Simulation summary

We ran r²SCAN on a-Al2O3 covered by PtSc (remark: a learned potential made the glass; this method failed a lab check: effective work function on HfO₂) and found that its effective work function of the metal on the dielectric is 3.70 eV.